[r2SCAN with spin–orbit coupling] Sr2AlVO6 (space group No. 225): valence split off energy = 0.019 eV, valence spin splitting = 0.00 meV, valence spin splitting coefficient α = 0.00 eV Å, conduction spin splitting = 0.00 meV, conduction spin splitting coefficient α = 0.00 eV Å
[r2SCAN with spin–orbit coupling] C32H22F2N6NiS4 (space group P-1): valence split off energy = 0.16 eV, valence spin splitting = 0.00 meV, valence spin splitting coefficient α = 0.00 eV Å, conduction spin splitting = 0.00 meV, conduction spin splitting coefficient α = 0.00 eV Å
[r2SCAN with spin–orbit coupling] MgSe (magnesium selenide) (space group No. 223): valence split off energy = 0.078 eV, valence spin splitting = 0.00 meV, valence spin splitting coefficient α = 0.00 eV Å, conduction spin splitting = 0.00 meV, conduction spin splitting coefficient α = 0.00 eV Å
[r2SCAN with spin–orbit coupling] ordered ZnSe0.25S0.75 (space group No. 215): valence split off energy = 0.15 eV, valence spin splitting = 0.00 meV, conduction spin splitting = 0.00 meV
[r2SCAN with spin–orbit coupling] HfTcFeSb (space group F-43m): valence split off energy = 0.007 eV, valence spin splitting = 0.00 meV, conduction spin splitting = 0.00 meV
[r2SCAN with spin–orbit coupling] Rb2CaMgBr6 (space group Fm-3m): valence split off energy = 0.28 eV, valence spin splitting = 0.00 meV, valence spin splitting coefficient α = 0.00 eV Å, conduction spin splitting = 0.00 meV, conduction spin splitting coefficient α = 0.00 eV Å
[r2SCAN with spin–orbit coupling] Ga2GeS (space group I-42d): valence split off energy = 0.15 eV, valence spin splitting = 29 meV, valence spin splitting coefficient α = 0.28 eV Å, conduction spin splitting = 0.00 meV
[r2SCAN with spin–orbit coupling] C12H24INaO6 (space group No. 148): valence split off energy = 0.84 eV, valence spin splitting = 0.00 meV, valence spin splitting coefficient α = 0.00 eV Å, conduction spin splitting = 0.00 meV, conduction spin splitting coefficient α = 0.00 eV Å
[r2SCAN with spin–orbit coupling] GaF3 (space group Im-3): valence split off energy = 0.027 eV, valence spin splitting = 0.00 meV, valence spin splitting coefficient α = 0.00 eV Å, conduction spin splitting = 0.00 meV, conduction spin splitting coefficient α = 0.00 eV Å
[r2SCAN with spin–orbit coupling] Cs3TeF (space group Pm-3m): valence split off energy = 0.69 eV, valence spin splitting = 0.00 meV, valence spin splitting coefficient α = 0.00 eV Å, conduction spin splitting = 0.00 meV, conduction spin splitting coefficient α = 0.00 eV Å
[r2SCAN with spin–orbit coupling] BaSrCa2S4 (space group Imma): valence split off energy = 0.11 eV, valence spin splitting = 0.00 meV, valence spin splitting coefficient α = 0.00 eV Å, conduction spin splitting = 0.00 meV, conduction spin splitting coefficient α = 0.00 eV Å
[r2SCAN with spin–orbit coupling] Ba3Se2S (space group No. 15): valence split off energy = 0.34 eV, valence spin splitting = 0.00 meV, valence spin splitting coefficient α = 0.00 eV Å, conduction spin splitting = 0.00 meV, conduction spin splitting coefficient α = 0.00 eV Å